DFT results

1. V2NiSi2 [P4/mbm]: DFT (LDA) atomic volume 12.1 Å3/atom
2. RbK4F5 [C2/m]: DFT-HSE06 heat of formation -2.78 eV per atom
3. RuPd [P4/nmm]: DFT-PBEsol bulk resistivity × MFP, basal plane 4.198 10⁻¹⁶ Ω m², product of resistivity and electron mean free path along the c direction 10.38 10⁻¹⁶ Ω m²
4. Fr₂Mn₂BrCl₅ [Amm2]: DFT-HSE06 (remark: not the ground state) net magnetization 1.00 μ_B/atom
5. NbRu5 [Cmmm]: DFT-r2SCAN DOS near EF (about ±0.4 eV) 0.988 states/eV per atom, ω_max(Γ) of the simulation cell 236.6 cm-1
6. Zn₂ZrN₂ [P-3m1]: PET-OMAD-S (machine-learned potential) (remark: doubtful: the cell is unstable against strain in DFT) C11 300.8 GPa, C12 96.63 GPa, C13 51.70 GPa, C33 326.0 GPa, C44 -133.1 GPa
7. Ca3AuAl3Ge2 [P-62m]: r2SCAN+SOC heat of formation -0.70 eV per atom
8. NiAs-type MgSe: AM05 atomic volume 20.8 Å3/atom
9. GeSi₅ [Imm2]: DFT-r2SCAN (remark: without LO-TO splitting) maximum zone-center phonon frequency (no LO-TO splitting) 508 cm-1
10. Nb₅Fe [P4/mmm]: DFT-r2SCAN min. optical phonon freq. at Γ (imag. as negative) 67.42 cm-1
11. CuInGa4Te8 [P-42m]: DFT-PBEsol Voigt–Reuss–Hill shear modulus 18.94 GPa, Hill-averaged Young's modulus 48.11 GPa, C11 53.24 GPa, C12 31.99 GPa, C13 23.97 GPa
12. Hf₂S₃Te [P3m1]: r2SCAN+D3(BJ) DOS near EF (about ±0.2 eV) 0.199 states/eV per atom
13. La₄N₂S₂Se [C2/m]: DFT-r2SCAN hole effective mass mh* harmonically averaged over directions 1.052 m_e
14. MgPb2Ge2S5 [R3m], on the lattice of MgPb2Sn2S5: GW (G0W0@PBEsol) calculated band gap Eg 0.94 eV
15. CaMo₂O₄ [I4₁/amd], uniaxial [100] strain of +1.2%: DFT-r2SCAN atomic volume 12.1 Å3/atom
16. CrO2 [R3m]: HSE06+D3(BJ) calculated band gap Eg 0.66 eV
17. Ba₂AgN [R3m]: DFT-r2SCAN electron band mass 0.28 m_e
18. B19 MoRh [Pmma]: DFT (LDA) DOS near EF (about ±0.2 eV) 0.790 states/eV per atom, mean magnitude of the group velocity on the Fermi surface 5.065 10⁵ m/s
19. Hf₂MoIn [P4/mmm]: PBEsol+DMFT long-time d-shell moment in the paramagnet (maximum over sites) 0.085 Bohr magnetons, maximum short-time (τ = 0) d-shell moment 1.679 Bohr magnetons, quasi-particle mass in units of the bare band mass 1.045
20. CaPtMnSi₂ [I-4m2]: DFT-HSE06 atomic volume 17.6 Å3/atom
21. V2MoRe [F-43m], on the lattice of V2MoCr: DFT-r2SCAN mean nearest-neighbour (NN) spacing 2.583 angstrom, Re-site bond length averaged over the 8 nearest neighbours 2.583 angstrom
22. NbMo₂C [Cmcm], lattice fixed to that of NbV₂C: HSE12s DOS near EF (about ±0.2 eV) 0.435 states/eV per atom
23. MgZn2P2 [P-3m1]: DFT-HSE06 atomic volume 17.5 Å3/atom
24. TiNbAl₂ [P4/mmm]: DFT (LDA) atomic volume 15.6 Å3/atom